DFT results

With PBEsol, we obtain for SrLiTeF [P4/nmm] (remark: doubtful) a hole effective mass (harmonic mean over directions) of 0.554 mₑ. With MS1, we obtain for n = 2 Ruddlesden–Popper Ba₃Hf₂S₇ a hole effective mass (harmonic mean over directions) of 0.835 mₑ. Calculations on C₁₈H₄Br₄N₄S₄ [P1̄, #2] (at a pressure of 2 GPa) with r2SCAN+D3(BJ) (remark: doubtful: the cell isn't fully relaxed) yield a hole effective mass (harmonic mean over directions) of 1.014 mₑ. Calculations on C₂₀H₁₇ClN₂O₄ [P1, #1] (at a pressure of 4 GPa) with SCAN (remark: doubtful) yield a hole effective mass (harmonic mean over directions) of 2.513 mₑ. Calculations on BaSbH [P1] (-3% biaxial strain in the (010) plane) with r2SCAN yield a hole effective mass (harmonic mean over directions) of 0.426 mₑ. Calculations on SrZn₇O₈ [P3m1, #156] with r2SCAN+rVV10 yield a hole effective mass (harmonic mean over directions) of 0.785 mₑ. With rVV10, we obtain for C6H2Cl2O4 [P21/c] a hole effective mass (harmonic mean over directions) of 2.761 mₑ. With LAK, we obtain for ordered Cd₂Sn₀.₅Si₀.₅O₄ [P2/m, #10] (at a pressure of 6 GPa) a hole effective mass (harmonic mean over directions) of 5.644 mₑ. With PBEsol, we obtain for YIn₃C₃ [P6₃/mmc, #194] a hole effective mass (harmonic mean over directions) of 0.164 mₑ, a polycrystalline shear modulus in the Voigt-Reuss-Hill approximation of 81.33 GPa, an aggregate Young's modulus Y (VRH) of 199.7 GPa, a C11 of 262.9 GPa and a C12 of 88.49 GPa. Calculations on La₆SiC₂I₆ [C2/m, #12] with vdW-DF-C09 (remark: doubtful) yield a hole effective mass (harmonic mean over directions) of 1.622 mₑ. Calculations on NaScTe2 [P63/mmc] with mTASK yield a hole effective mass (harmonic mean over directions) of 0.330 mₑ. Calculations on sulvanite-type Cu3TaS4 [P-43m] with revTPSS yield a hole effective mass (harmonic mean over directions) of 0.808 mₑ. With vdW-DF, we obtain for In₂Ti₂O₇ [C2/m, #12] a hole effective mass (harmonic mean over directions) of 1.553 mₑ, a polycrystalline shear modulus in the Voigt-Reuss-Hill approximation of 38.47 GPa, an aggregate Young's modulus Y (VRH) of 104.0 GPa, a polycrystalline Poisson's ratio ν (Hill average) of 0.352 and a polycrystalline longitudinal elastic wave velocity vl of 6.114 km s⁻¹. Calculations on Rb₂K₂CdBi₂ [R3̄m, #166] with LDA (remark: doubtful: the gap is so narrow that the bands may be inverted) yield a hole effective mass (harmonic mean over directions) of 1.165 mₑ. Calculations on BaNiO₂ [Cmcm, #63] ((100) in-plane biaxial strain of +2.4%) with r2SCAN (remark: doubtful) yield a hole effective mass (harmonic mean over directions) of 1.500 mₑ. Calculations on NaLaAg₂Cl₆ [R3, #146] (at a pressure of 6 GPa) with r2SCAN (remark: doubtful) yield a hole effective mass (harmonic mean over directions) of 1.165 mₑ. With r2SCAN, we obtain for YNiSb [F-43m] (+1.6% biaxial strain in the (001) plane, other dimensions held) a hole effective mass (harmonic mean over directions) of 0.217 mₑ, a strain energy of 7.798 meV per atom and an average of the two in-plane principal stresses (tension taken as positive) of 3.656 GPa. Calculations on YGaN2 [P3m1] with AM05 yield a hole effective mass (harmonic mean over directions) of 2.063 mₑ. Calculations on phenacite-type Ge₃N₄ (+3.6% [11̄00]/[112̄0] shear strain) with PBEsol (remark: doubtful: two programs disagree under PBEsol) yield a hole effective mass (harmonic mean over directions) of 6.799 mₑ. With r2SCAN, we obtain for CdGeO₃ [R3̄c, #167] a hole effective mass (harmonic mean over directions) of 1.917 mₑ and a 50th-percentile optical transition energy of 9.653 eV. With LDA, we obtain for Cs₂MnF₄ [Fmmm, #69] (remark: doubtful) a hole effective mass (harmonic mean over directions) of 7.782 mₑ. With PBEsol, we obtain for Nb2O5 [Pmma] (-1% biaxial strain in the (001) plane) a hole effective mass (harmonic mean over directions) of 1.707 mₑ, a strain energy of 3.748 meV per atom and an average of the two in-plane principal stresses (tension taken as positive) of -4.543 GPa. Calculations on SnZn₄S₃Se₂ [Imm2, #44] with PBEsol yield a hole effective mass (harmonic mean over directions) of 0.928 mₑ. With PBEsol, we obtain for BaInAlO₄ [I4mm, #107] a hole effective mass (harmonic mean over directions) of 1.561 mₑ. Calculations on Cd₂ZnSe₂Te [P3m1, #156] with WC yield a hole effective mass (harmonic mean over directions) of 0.165 mₑ. Calculations on Mg2HfTiN4 [P1] with r2SCAN-L (remark: doubtful: the cells may differ in a second way, such as a distortion that only some of them made, so their differences needn't come from the stated change) yield a hole effective mass (harmonic mean over directions) of 1.640 mₑ. With TASK, we obtain for SnO [Pmn2₁, #31] a hole effective mass (harmonic mean over directions) of 0.736 mₑ. With PBEsol, we obtain for NaBaSnNbO6 [F-43m] (remark: doubtful) a hole effective mass (harmonic mean over directions) of 1.402 mₑ. Calculations on CuNCO [Cm, #8] with LDA (remark: doubtful) yield a hole effective mass (harmonic mean over directions) of 3.328 mₑ. With r2SCAN, we obtain for MgGeAl₂In₂O₈ [Cm, #8] a hole effective mass (harmonic mean over directions) of 1.689 mₑ. Calculations on C₂₈H₂₄N₂O₄S₄ [P1̄, #2] (at a pressure of 2 GPa) with r2SCAN+D3(BJ) (remark: doubtful: two programs disagree under rVV10) yield a hole effective mass (harmonic mean over directions) of 9.006 mₑ. Calculations on ordered Sc₀.₆₂₅Ga₀.₃₇₅N [Cmmm, #65] with mBEEF yield a hole effective mass (harmonic mean over directions) of 0.365 mₑ.